Calculations on m-phase Hf$_{0.5}$Zr$_{0.5}$O$_{2}$ (P21/c) containing lutetium at 12.5% and niobium at 12.5% of all cations (fully relaxed, single Hf$_{12}$Zr$_{12}$Lu$_{4}$Nb$_{4}$O$_{64}$ SQS) with r²SCAN+rVV10 yield an effective coordination number of Nb of 6.4, a mean bond length of Nb of 2.041 Å, an effective coordination number of O of 3.4 and a mean bond length of O of 2.128 Å.
Calculations on m-phase Hf$_{0.5}$Zr$_{0.5}$O$_{2}$ (P21/c) containing calcium at 6.25% and niobium at 12.5% of all cations (fully relaxed, single Hf$_{13}$Zr$_{13}$Nb$_{4}$Ca$_{2}$O$_{64}$ SQS) with r²SCAN+rVV10 yield an effective coordination number of Nb of 6.2, a mean bond length of Nb of 2.030 Å, an effective coordination number of Hf of 6.7, a mean bond length of Hf of 2.126 Å, an effective coordination number of Zr of 6.7 and a mean bond length of Zr of 2.138 Å.
Calculations on tetragonal (P42/nmc) Hf0.5Zr0.5O2 with Nb on 6.25% of the cation sites and N on 3.12% of the anion sites (stress-free, one quasi-random Hf15Zr15Nb2O62N2 cell) with r²SCAN+rVV10 yield an effective coordination number of Nb of 4.4, a mean bond length of Nb of 1.946 Å, an effective coordination number of Hf of 6.5, a mean bond length of Hf of 2.134 Å, an effective coordination number of Zr of 6.7 and a mean bond length of Zr of 2.154 Å.
With r²SCAN+rVV10, we obtain for antipolar orthorhombic Hf$_{0.5}$Zr$_{0.5}$O$_{2}$ (space group Pbca) in which niobium substitutes for 12.5% of the cations and nitrogen for 6.25% of the anions (fully relaxed, single Hf$_{14}$Zr$_{14}$Nb$_{4}$O$_{60}$N$_{4}$ SQS) an effective coordination number of Nb of 6.7, a mean bond length of Nb of 2.076 Å, an effective coordination number of Hf of 6.8, a mean bond length of Hf of 2.135 Å, an effective coordination number of Zr of 6.8 and a mean bond length of Zr of 2.150 Å.
Calculations on polar Pca2₁ Hf$_{0.5}$Zr$_{0.5}$O$_{2}$ with cation-site fractions of 12.5% Ga and 12.5% Nb (fully relaxed, single Hf$_{12}$Zr$_{12}$Ga$_{4}$Nb$_{4}$O$_{64}$ SQS) with r²SCAN+rVV10 yield an effective coordination number of Nb of 6.1, a mean bond length of Nb of 2.026 Å, an effective coordination number of O of 3.2 and a mean bond length of O of 2.094 Å.
Calculations on tetragonal P42/nmc ZrO$_{2}$ co-doped with Nb on 6.25% of cation sites and N on 3.12% of anion sites (fully relaxed, single Zr$_{30}$Nb$_{2}$O$_{62}$N$_{2}$ SQS) with r²SCAN+rVV10 yield an effective coordination number of Nb of 4.4, a mean bond length of Nb of 1.949 Å, an effective coordination number of Zr of 6.6, a mean bond length of Zr of 2.154 Å, an effective coordination number of O of 3.2 and a mean bond length of O of 2.144 Å.
Calculations on perovskite-type SrTiO$_{3}$ co-doped on the Ti sublattice with 1 Zn and 2 Nb per 4 formula units (most stable arrangement identified, P1 cell fully relaxed at 0 GPa) with r²SCAN+rVV10 (remark: not checked against measurements) yield an effective coordination number of Nb of 5.7, a largest displacement of Nb from its ideal site of 0.12 Å, a mean bond length of Ti of 1.952 Å, a shortest bond of Ti of 1.883 Å, an effective coordination number of Ti of 5.7 and a largest displacement of Ti from its ideal site of 0.13 Å.
With r²SCAN+rVV10, we obtain for non-polar orthorhombic (Pbcn) HfO2 with Nb on 3.12% of the cation sites and N on 1.56% of the anion sites (stress-free, one quasi-random Hf31NbO63N cell) an effective coordination number of Nb of 5.1, a mean bond length of Nb of 1.987 Å, an effective coordination number of Hf of 5.8, a mean bond length of Hf of 2.081 Å, an effective coordination number of O of 2.9 and a mean bond length of O of 2.080 Å.
Calculations on m-phase Hf$_{0.5}$Zr$_{0.5}$O$_{2}$ (P21/c) containing scandium at 12.5% and niobium at 12.5% of all cations (fully relaxed, single Hf$_{12}$Zr$_{12}$Sc$_{4}$Nb$_{4}$O$_{64}$ SQS) with r²SCAN+rVV10 yield an effective coordination number of Nb of 6.5, a mean bond length of Nb of 2.040 Å, an effective coordination number of O of 3.4 and a mean bond length of O of 2.119 Å.
With r²SCAN+rVV10, we obtain for perovskite KNbO3 (stress-free, space group R3m) (remark: not checked against measurements; one mode may be slightly unstable) an effective coordination number of Nb of 5.4, a largest displacement of Nb from its ideal site of 0.18 Å and a largest displacement of O from its ideal site of 0.01 Å.
Calculations on tetragonal (P42/nmc) HfO2 with Nb on 6.25% of the cation sites and N on 3.12% of the anion sites (stress-free, one quasi-random Hf30Nb2O62N2 cell) with r²SCAN+rVV10 yield an effective coordination number of Nb of 4.6, a mean bond length of Nb of 1.957 Å, an effective coordination number of Hf of 6.5, a mean bond length of Hf of 2.132 Å, an effective coordination number of O of 3.2 and a mean bond length of O of 2.124 Å.
With r²SCAN+rVV10, we obtain for perovskite-phase AgNbO$_{3}$ (P21/c phase, no external stress) (remark: not checked against measurements) an effective coordination number of Nb of 5.5, a largest displacement of Nb from its ideal site of 0.20 Å and a largest displacement of O from its ideal site of 0.38 Å.
Calculations on polar Pca2₁ ZrO$_{2}$ with cation-site fractions of 3.12% Ba and 6.25% Nb (fully relaxed, single Zr$_{29}$Nb$_{2}$BaO$_{64}$ SQS) with r²SCAN+rVV10 yield an effective coordination number of Nb of 6.5, a mean bond length of Nb of 2.049 Å, an effective coordination number of Zr of 6.6, a mean bond length of Zr of 2.146 Å, an effective coordination number of Ba of 7.0 and a mean bond length of Ba of 2.496 Å.